First-principles data

We ran PBEsol ΔSCF on r2SCAN+rVV10 geometries on a surface Al atom (bonded to 3 N; 2.8 Å below the adsorbate-free surface's top heavy atom) beside intact adsorbed BF3 on pristine AlN (101̄0) facet (surface coverage 1.08 nm⁻²) (remark: its lab check passed, but had no case like this; its calibration, in a metal, may not carry over; at best metastable, as a reacted form is lower; a bond of the surface opens) and found that its Al 2p3/2 BE (vs. E_vac of the adsorbate-free surface, one-point calibration to experiment) is 78.49 eV.